Computed values

formula  space group  case  functional  remark  result  experiment
AuMnZr  C2/m, #12  biaxial ε_∥ = -2%, (010) plane  DFT (PBEsol)  -  d_max from Au to its first coordination shell 3.137 Å; out-of-plane strain ε_⊥ for the (010) orientation 3.493 %  -
MnSiN2  Cm, #8  -  DFT (PBE)  -  net spin moment 0.00 μ_B/atom  -
Ge3SiO8  Cmmm  +1% biaxial strain in the (001) plane  DFT (r2SCAN)  -  reciprocal of the direction-averaged inverse hole effective mass 1.319 m0; strain energy per atom 2.226 meV atom⁻¹; average in-plane stress (tensile positive) 4.250 GPa  -
Mn3Fe13  P4/mmm, #123  -  DFT (PBE)  -  net spin moment 1.86 μ_B/atom  -
Pb3S2Se  P-3m1, #164  -  PET-MAD-S 1.6 (machine-learned potential)  -  E_form -0.70 eV per atom  -
ZrSi3O8  C2/m, #12  -  DFT (PBE)  -  lowest zone-center optical phonon frequency (negative if imaginary) -86.70 cm-1; mean electronic dielectric constant ε_∞ 4.141; isotropically averaged refractive index n(λ → ∞) 2.035  -
Zr2Mo2C3N  R-3m, #166  -  DFT (r2SCAN)  -  N(E) within ~0.2 eV of E_F 0.341 states/eV per atom  -
WMo3N4  Fmm2  -1.6% uniaxial strain along [010]  DFT (PBEsol)  -  d_max from Mo to its first coordination shell 2.193 Å; mean lateral strain ε_lat 0.367 %  -
TiSiC2  P3m1, #156  -  PET-OMat-S (machine-learned potential)  -  single-crystal elastic constant C44 48.35 GPa; Hill-averaged Poisson ratio 0.302; aggregate compressional wave velocity V_P 8.970 km/s; v_t (polycrystal) 4.780 km/s; θ_D^el 697.2 K  -
Li4MoFe3P4  Amm2  -3% biaxial strain in the (100) plane  DFT (PBE)  -  N(E) within ~0.4 eV of E_F 0.501 states/eV per atom; spin polarization around the Fermi energy -30.67 %; maximum spin magnetic moment on a single atom 1.350 μB; average in-plane stress (tensile positive) -4.710 GPa  -
BiHgO2  P63/mmc, #194  at 3 gigapascals  DFT (PBE)  -  mean atomic volume 19.4 Å^3/atom  -
spinel Y2CdS4  Fd-3m  +1% biaxial strain in the (001) plane  DFT (PBEsol)  -  lowest zone-center optical phonon frequency (negative if imaginary) 52.23 cm-1  -
CdTe  -  ε_[001] = -0.5%, uniaxial  hybrid DFT (HSE06)  -  computed VBM–CBM gap 1.15 eV  unstrained CdTe (sphalerite, F-43m): band gap 1.5 eV (at Γ)
SnCuLi2  F-43m, #216  at the lattice parameters of Li2AuSn  PET-OMat-S (machine-learned potential)  -  lowest zone-center optical phonon frequency (negative if imaginary) 101.9 cm-1  -
InGaAl2P4  R3m  +1.5% biaxial strain in the (10-10) plane, other dimensions held  MACE-MPA-0 (machine-learned potential)  -  strain energy per atom 6.127 meV atom⁻¹; average in-plane stress (tensile positive) 2.865 GPa  -
Sn7Si  P3m1, #156  biaxial ε_∥ = +0.75%, (10-10) plane  DFT (PBE)  -  mean atomic volume 34.8 Å^3/atom  -
WTeSe  -  two-dimensional structure, in-plane ε_xx = ε_yy = +1.5%  DFT (PBEsol)  -  average distance from each atom to its closest neighbor 2.592 Å; vertical distance between the top and bottom atoms 3.725 Å; shortest W–neighbor distance in the first coordination shell 2.532 Å; d_max from W to its first coordination shell 2.716 Å  -
HgCdTe2  R3m, #160  -  B3LYP  -  computed VBM–CBM gap 0.71 eV  -
Al5InN6  P3m1, #156  -  DFT (PBEsol)  -  lowest zone-center optical phonon frequency (negative if imaginary) 76.75 cm-1; mean electronic dielectric constant ε_∞ 5.112; isotropically averaged refractive index n(λ → ∞) 2.261  -
Fe2PtNi  Pmm2  -1.5% biaxial strain in the (010) plane  DFT (PBEsol)  -  cell length a 2.566 Å; length of lattice vector b 4.219 Å; c 4.411 Å; D_calc 12.71 g/cm3; average distance from each atom to its closest neighbor 2.509 Å; shortest Fe–neighbor distance in the first coordination shell 2.480 Å  -
MoTe2  -  two-dimensional structure, in-plane ε_xx = ε_yy = +1.5%  DFT (r2SCAN)  doubtful  N(E) within ~0.2 eV of E_F 0.145 states/eV per atom  -
Li5In3O4  C2/m, #12  at 5 gigapascals  DFT (PBE)  -  cell length a 8.732 Å; length of lattice vector b 5.752 Å; c 5.765 Å; D_calc 5.083 g/cm3; average distance from each atom to its closest neighbor 2.049 Å; mean Li-site bond distance (CN = 2) 1.982 Å  -
MoW3O12  P4/mmm, #123  biaxial ε_∥ = +2%, (110) plane  HSE06@PBE  -  computed minimum direct band gap 1.874 eV  -
Cr2SeO5  C2/m, #12  -  DFT (r2SCAN)  -  maximum spin magnetic moment on a single atom 3.660 μB  -